DFT results

rSCAN predicts that tetragonal Al5Ni4Ti [No. 123] has a D(E) averaged from about 0.2 eV below to about 0.2 eV above E_F of 0.467 states/eV per atom. vdW-DF3-opt1 predicts that cubic Ag3Ga [No. 221] has a D(E) averaged from about 0.2 eV below to about 0.2 eV above E_F of 0.318 states/eV per atom and an average v_F of 11.23 10⁵ m/s. PBEsol+SOC predicts that trigonal Co3Fe2Ge [No. 164] (under uniaxial strain of -2% in the [0001] direction) has a D(E) averaged from about 0.2 eV below to about 0.2 eV above E_F of 0.875 states/eV per atom, a maximum spin magnetic moment on a single atom of 2.782 μB and a magnitude of the largest atomic orbital magnetic moment of 0.064 μB. r2SCAN+SOC predicts that rhombohedral CGaHf2 [No. 160] has a D(E) averaged from about 0.2 eV below to about 0.2 eV above E_F of 0.243 states/eV per atom, an average v_F of 6.386 10⁵ m/s and an energy relative to the P63/mmc phase of 37.14 meV atom⁻¹. r2SCAN+D3(BJ) gives orthorhombic TaW5 [No. 65] (under uniaxial strain of -3.6% in the [001] direction) a D(E) averaged from about 0.2 eV below to about 0.2 eV above E_F of 0.327 states/eV per atom, a strain energy of 24.89 meV atom⁻¹ and a uniaxial stress (+ tensile, − compressive) of -13.94 GPa. r²SCAN gives tetragonal AsHfSb [No. 129] a D(E) averaged from about 0.2 eV below to about 0.2 eV above E_F of 0.296 states/eV per atom. PBEsol predicts that cubic AgAlSr2 [No. 225] (constrained to the Sr2AgZn lattice) has a D(E) averaged from about 0.2 eV below to about 0.2 eV above E_F of 0.766 states/eV per atom, an average v_F of 4.272 10⁵ m/s, a direction-averaged ω_p of 4.103 eV and an orientationally averaged ρλ figure of merit of 15.86 10⁻¹⁶ Ω m². WC gives MoPt2-type Pt2V (+2% (001) biaxial strain) a D(E) averaged from about 0.2 eV below to about 0.2 eV above E_F of 0.761 states/eV per atom, an average v_F of 4.264 10⁵ m/s, a strain energy of 18.26 meV atom⁻¹ and an average in-plane stress (tensile positive) of 9.144 GPa.